DFT results

With r²SCAN, we obtain for an O vacancy with added NH near the interface of amorphous Al2O3 on ZnO(11-20) (a-Al2O3 side of interface 1, d = 0.5 Å) (remark: one site in one model; shallow levels aren't counted; its depth differs with its charge) a stable charge state at the VBM of ZnO of 2 e and a charge state with the lowest formation energy for EF at the CBM of ZnO of 0.00 e.